- Ga₂La₄O₉ cuspidine: r2SCAN meta-GGA average atomic basin volume of lanthanum from Bader analysis 19.4 Å^3, average atomic basin volume of gallium from Bader analysis 9.8 Å^3, average atomic basin volume of oxygen from Bader analysis 16.4 Å^3
- RuCd₂F₈ (C2/m): r²SCAN shifted to the HSE06 gap theoretical optical absorption onset relative to E_g 0.01 eV, threshold energy for direct absorption of 10 per micrometer 5.79 eV, absorption coefficient at 589 nm from direct transitions 0.00 per μm, theoretical maximum power conversion efficiency of a 0.5 μm thick solar cell from direct absorption 1.6 %
- Hf₂BSe (R3̄m): r2SCAN meta-GGA wavelength of the dip in reflectivity 480 nm, reflectance at the dip 34 %
- Ir₂TbGe₂ (P4/nmm): r2SCAN meta-GGA partial DOS of Tb 5d states at E_F per eV and Tb atom 0.62, partial DOS of Ir 5d states at E_F per eV and Ir atom 0.40, partial DOS of Ge 4s states at E_F per eV and Ge atom 0.034, partial DOS of Ge 4p states at E_F per eV and Ge atom 0.31
- G-phase Co₁₆Zr₆Ge₇: r2SCAN meta-GGA average Bader charge of Zr 1.44 e, average Bader charge of Co -0.36 e, average Bader charge of Ge -0.41 e
- Zn₃PdY₃Si₂ (P6̄2m): r2SCAN meta-GGA average atomic basin volume of yttrium from Bader analysis 15.6 Å^3, average atomic basin volume of palladium from Bader analysis 23.3 Å^3, average atomic basin volume of zinc from Bader analysis 17.0 Å^3, average atomic basin volume of silicon from Bader analysis 25.9 Å^3
- Ga₂Ru₂LaC (P4/mmm): r2SCAN meta-GGA absorption cross section per unit volume of a small sphere in water from 400 to 700 nm 18 μm²/μm³, absorption cross section per unit volume of a small sphere in water from 700 to 1350 nm 5.9 μm²/μm³
- RbCdSbS3 (P21/m): r²SCAN+rVV10 ΔE_hull 63 meV/atom, atomization energy per atom 3.14 eV/atom, theoretical density 3.88 g/cm^3, SOC-corrected formation energy -0.775 eV/atom